DFT results

compound & case & theory & remark & lower limit of log10 of the uptake-rate ratio Cu(111)/HfO$_{2}$ at 150 °C & lower limit of log10 of the uptake-rate ratio Cu(111)/HfO$_{2}$ at 250 °C & lower limit of log10 of the uptake-rate ratio Cu(111)/HfO$_{2}$ at 350 °C & upper limit of log10(R_Cu(111)/R_HfO$_{2}$) for uptake at 150 °C & upper limit of log10(R_Cu(111)/R_HfO$_{2}$) for uptake at 250 °C & upper limit of log10(R_Cu(111)/R_HfO$_{2}$) for uptake at 350 °C \\
\hline
bare Cu(111) versus amorphous HfO2 with 6.7 OH per nm² & initial uptake of HfCl4 after the inhibitor butylphosphonic acid (100 Pa; a full layer wherever it stays), precursor at 10 Pa & transition-state theory on rev-vdW-DF2//r2SCAN+rVV10 (no better than guessing on published processes) & this method missed its lab check on sticking probabilities; first steps on ideal surfaces, not a film's selectivity; one patch of a glass that a learned potential made; the limits are for a further step that takes 1 s or no time; this approach missed its lab check on selectivity; uptake on Cu(111) is rough; uptake on HfO2 may be too high & -19.5 & -18.6 & -17.7 & -13.0 & -10.8 & -9.0 \\